Calculations on TaNb$_2$C (tantalum niobium carbide) in P6$_3$/mmc with r2SCAN yield a ΔH$_f$ of -0.3 eV/atom.